First-principles data

Cd1 Li2 Te5 Y2 (P3m1); r2SCAN; high-frequency dielectric constant ε∞ (r2SCAN): 7.33